DFT results

Within r²SCAN, an O vacancy with 2 added H atoms near the amorphous Al₂O₃/bixbyite In₂O₃(001) interface (4.7 Å past interface 1 into the bixbyite In₂O₃) (remark: one site in one model; not checked against measurements) is found to have a binding energy (positive if bound) relative to 2 separate atoms of interstitial H 7.3 Å into the bixbyite In2O3 (Fermi level at the CBM of bixbyite In2O3) of -0.08 eV.